Calculated properties

- intermetallic FeIr₃Ga₂ (P4/mmm), -1% biaxial strain in the (110) plane: PBEsol+DMFT maximum long-time d-shell magnetic moment in the paramagnetic phase 2.848 Bohr magnetons, maximum equal-time d-shell moment 3.001 Bohr magnetons
- intermetallic WCo₃ (R3̄m): PBEsol+DMFT maximum long-time d-shell magnetic moment in the paramagnetic phase 0.245 Bohr magnetons, maximum equal-time d-shell moment 1.463 Bohr magnetons, mass enhancement factor 1.497
- intermetallic VPt₃ (Pm3̄m): PBEsol+DMFT maximum long-time d-shell magnetic moment in the paramagnetic phase 1.346 Bohr magnetons, maximum equal-time d-shell moment 2.216 Bohr magnetons, mass enhancement factor 2.092
- MoAu5 (P2/m), +1.6% biaxial strain in the (001) plane, other dimensions held: PBEsol+DMFT maximum long-time d-shell magnetic moment in the paramagnetic phase 2.277 Bohr magnetons, maximum equal-time d-shell moment 2.821 Bohr magnetons
- intermetallic Mo₂Ru₇Co (P3m1): PBEsol+DMFT maximum long-time d-shell magnetic moment in the paramagnetic phase 0.439 Bohr magnetons, maximum equal-time d-shell moment 1.771 Bohr magnetons, mass enhancement factor 1.305
- Ge5 Nb2 Si1 Ta1 (C2), +1.2% biaxial strain in the (001) plane: PBEsol+DMFT maximum long-time d-shell magnetic moment in the paramagnetic phase 0.056 Bohr magnetons, maximum equal-time d-shell moment 1.726 Bohr magnetons, mass enhancement factor 1.050
- A15 V₃Sn: PBEsol+DMFT maximum long-time d-shell magnetic moment in the paramagnetic phase 0.417 Bohr magnetons, maximum equal-time d-shell moment 1.960 Bohr magnetons, mass enhancement factor 1.431
- C1 Cu1 N2 (P6₃/mmc): PBEsol+DMFT maximum long-time d-shell magnetic moment in the paramagnetic phase 0.039 Bohr magnetons, maximum equal-time d-shell moment 0.488 Bohr magnetons, mass enhancement factor 1.026
- Cl1 S1 V1 (C2/m), -0.8% uniaxial strain along [010]: PBEsol+DMFT maximum long-time d-shell magnetic moment in the paramagnetic phase 0.701 Bohr magnetons, maximum equal-time d-shell moment 1.899 Bohr magnetons, mass enhancement factor 1.885
- calcium magnesium cobalt silicide (CaMgCo₂Si₂) (P3̄m1), at 3 GPa: PBEsol+DMFT maximum long-time d-shell magnetic moment in the paramagnetic phase 0.186 Bohr magnetons, maximum equal-time d-shell moment 1.328 Bohr magnetons, mass enhancement factor 1.327
- hafnium niobium tin sulfide (HfNbSnS₆) (P3̄1m): PBEsol+DMFT maximum long-time d-shell magnetic moment in the paramagnetic phase 0.308 Bohr magnetons, maximum equal-time d-shell moment 1.691 Bohr magnetons, mass enhancement factor 1.180
- intermetallic VPt (Pm3̄m): PBEsol+DMFT maximum long-time d-shell magnetic moment in the paramagnetic phase 1.699 Bohr magnetons, maximum equal-time d-shell moment 2.435 Bohr magnetons, mass enhancement factor 2.603